{"formula": "an O vacancy near the interface of amorphous HfO2 on amorphous InGaZn4O7", "case": "1.8 Å into the amorphous HfO2 from interface 1, total charge +2, reaction: H in the O vacancy + H on a nearby anion → the vacancy + H2", "xc": "DFT-r2SCAN", "remark": "one path at one site in one model; may include a change elsewhere in the stack; the reactants have a lower arrangement; not checked against measurements", "forward reaction barrier [eV]": 0.11, "energy of the final state relative to the initial state [eV]": -0.71}
{"formula": "Si dangling bond with mixed back-bonding (two C, one N) near nitrided-SiO2-covered 4H-SiC(11-20)", "case": "0.6 Å into the 4H-SiC from interface 2, total charge 0, reaction: Si-H + H2O → Si-OH + H2", "xc": "HISS", "remark": "one path at one site in one model; an end point may not be fully relaxed; not checked against measurements", "forward reaction barrier [eV]": 0.73, "activation energy of the reverse reaction [eV]": 2.63, "energy of the final state relative to the initial state [eV]": -1.90}
{"formula": "2Ga+1Al-backed N dangling-bond trap near Si3N4 on polar-face Al0.25Ga0.75N", "case": "0.8 Å into the Al0.25Ga0.75N from interface 2, the N face, (000-1), of Al0.25Ga0.75N against Si3N4, total charge +1, reaction: N-H + H on an anion → bare N + H2", "xc": "HISS", "remark": "one path at one site in one model; an end point may not be fully relaxed; more than one step, with one saddle converged; the path dips below its start; a lower spin state wasn't relaxed; not checked against measurements", "forward reaction barrier [eV]": 6.14}
{"formula": "oxygen vacancy near the a-Al2O3/a-InGa3Zn2O8 interface", "case": "2.6 Å into the amorphous InGa3Zn2O8 from interface 1, total charge 0, reaction: the O vacancy + H2 → 2 H on its cations", "xc": "RPBE", "remark": "one path at one site in one model; not checked against measurements", "forward reaction barrier [eV]": 1.13, "activation energy of the reverse reaction [eV]": 0.94, "energy of the final state relative to the initial state [eV]": 0.19}